Simulation summary

With PBE0-D3(BJ) on r²SCAN+rVV10 geometries, we obtain for the reaction Hf-O + HCl → Hf-Cl + H-O of one molecule with one Hf-O bond in glassy HfSiO4 (for one 1.95 Å Hf–O bond selected for low product energy, attacked Hf coordinated by 6 O, leaving O by 2 Hf, Hf–O–Hf angle 107°) (remark: the same calculation in r2SCAN+rVV10 missed its lab check on reaction energies; a learned potential made the glass; other bonds change too; the search is unsure in glasses with a metal; the molecule splits at another bond first; the attacked bond doesn't fully break) an overall reaction energy from the free gas molecule and guest-free glass to the product (negative if downhill) of -1.44 eV.
Calculations on gaseous GeCl4(NHMe2) with PBE0-D3(BJ) yield a minimum Ge-Cl distance from the central atom to a ligand of 2.166 Å, a longest center-to-ligand Ge-Cl distance of 2.189 Å, a Ge-N bond length (central atom to ligand) of 2.244 Å, an intrinsic atomic orbital partial charge on the central germanium of 1.01 e and a net Bader charge on the Ge center of 1.99 e.
Calculations on a P atom (bonded to 3 H, and to Si of the surface) of intact adsorbed PH3 on bare (0001) β-Si3N4 (areal coverage of 0.67 per square nanometer) with r²SCAN on r²SCAN+rVV10 geometries (remark: the surface is metastable, as it has a lower form; at best metastable, as a reacted form is lower) yield a ground-state QTAIM charge of P of 1.41 e, a q_Bader(P) with the core hole (hole charge included) of 0.12 e and a gain in QTAIM electron population of the adsorbate due to the core hole (exaggerates the charge transfer) of 0.34.
Calculations on the gas-phase reaction ScF2 → ScF + F with CCSD(T)//PBE0-D3(BJ) (remark: not checked against measurements; a ground state's spin is unsure) yield a bond strength as the dissociation enthalpy at T = 298 K of 614.9 kJ mol⁻¹.
With harmonic transition-state theory on r²SCAN+rVV10//rev-vdW-DF2, we obtain for the reaction CH3CH* → CH3C* + H* on Si-terminated C49-TiSi2(021) (axes a < c < b) (remark: the same calculation in rev-vdW-DF2 missed its lab check on barriers) a log10 k_fwd (s⁻¹) at 200 °C of 6.3, a log10 k_fwd (s⁻¹) at 300 °C of 7.5, a log10 k_fwd (s⁻¹) at 400 °C of 8.3 and a log10(k_rev/s⁻¹) at 300 °C, per site at unit coverages of 2.7.
Calculations on V_O in corundum-type gallium oxide (uncharged defects, mean over crystal directions) with r²SCAN + T-matrix and Boltzmann transport (remark: this method missed its lab check; may not be converged in the phonon mesh; the change in the bonds probably reaches beyond the atoms calculated; a lower structure may have been missed; this charge state may not be the stable one) yield a lattice thermal conductivity (LTC) with 1 × 10^17 defects/cm^3 at T = 300 K of 16.3 W/(m K), a lattice thermal conductivity at 300 K for a defect concentration of 1 × 10¹⁸ cm⁻³ of 16.3 W/(m K), a 300 K lattice thermal conductivity at a defect density of 1E19 cm-3 of 15.9 W/(m K), a phononic thermal conductivity at 300 K with 1 × 10²⁰ defects per cubic centimeter of 13.9 W/(m K) and a phonon thermal conductivity at 300 K and a defect density of 1 × 10²¹ cm⁻³ of 8.34 W/(m K).
With GGA-PBEsol, we obtain for the Si adatom on the Rh/Si-terminated (101) surface of MnP-type RhSi (surface reconstructed within the as-cleaved cell, lowest-energy structure found) (remark: not checked against measurements) an effective formation energy at 300 °C relative to the stoichiometric bulk crystal of 1.01 eV.
With LDA, we obtain for gallium-doped wurtzite Al0.67Sc0.33N (8.33% of cation sites) ((0001) layer under equibiaxial strain of +1%, one Al28Sc16Ga4N48 special quasi-random cell, domain-wall-free polarity inversion through the h-BN-like layered structure) a switched charge density along c divided by two (Ps) of 102.1 μC/cm2.
Calculations on gadolinium-doped wurtzite AlN (33.3% of cation sites) ((0001) film, biaxial strain ε = +3%, one quasi-random cation arrangement in an Al32Gd16N48 cell) with r²SCAN+rVV10 (remark: not checked against measurements) yield a c-axis longitudinal speed of sound under open-circuit conditions of 6.84 km/s.
With HSE06 on r²SCAN geometries, we obtain for an In atom (neighbours O at 2.09, 2.11, 2.13, 2.18 and 2.23 Å; nearest metal Zn at 2.97 Å; 2.16 Å from the defect) at an O vacancy holding one H (charge 0; as H on metal; the missing O was bonded to 3 In; nearest metals In at 2.1 Å, In at 2.1 Å, In at 2.2 Å, Zn at 2.9 Å and Ga at 3.5 Å) in amorphous InGaZnO4 (cooled at 3 K/ps) (remark: not checked against measurements; a learned potential made the glass; it may ionize in a larger cell; this method's Ga and In couplings were 30 to 70% too small in two measured radicals; the isotropic part lacks core polarization; this form is never the stable one in HSE06) a ¹¹⁵In isotropic hyperfine coupling constant of 900 MHz, a principal value of A(¹¹⁵In) with the smallest magnitude of 866 MHz, a principal hyperfine parameter Aii of ¹¹⁵In (second largest in magnitude) of 867 MHz and a ¹¹⁵In hyperfine interaction along the principal axis of strongest coupling of 967 MHz.
Calculations on the gas-phase ligand exchange Ir(MeCp)(chd) + AlCl3 → Ir(chd)Cl + Al(MeCp)Cl2 (chd: 1,3-cyclohexadiene) with PW6B95-D3(BJ)//ωB97X-D3(BJ) (remark: not checked against measurements) yield an enthalpy of the singlet transition state for step 1 of 2 relative to the separated reactants at 298 K of 3.3 kJ mol⁻¹.
With PBEsol + Kubo-Greenwood, we obtain for Si randomly substituted for Al in aluminum (space group Fm-3m) (2.9 defects per 100 lattice sites, static lattice, directionally averaged) (remark: not checked against measurements) a residual (zero-temperature) resistivity of 1.8 μΩ cm and a ratio of residual resistivity ρ0 to defect content of 0.62 μΩ cm per % of sites.